{"compound": "hexagonal NbWSe4", "space_group": "P-6m2, #187", "system": "bismuth substituting for tungsten, 1 in 4", "method": "r²SCAN+D3(BJ)", "unit cell dimension a [Å]": 3.490, "unit cell dimension c [Å]": 12.78, "mean dopant–neighbour distance over the 6 closest atoms [Å]": 2.769, "relative variation of the volume per atom [%]": 5.591}
{"compound": "tantalum(IV) sulfide", "system": "phosphorus substituting for sulfur in a sheet, 1 in 24", "method": "PBE", "unit cell dimension a [Å]": 3.344, "vertical distance between the top and bottom atoms [Å]": 3.215, "mean dopant–neighbour distance over the 3 closest atoms [Å]": 2.470, "relative change in area per atom [%]": 0.241}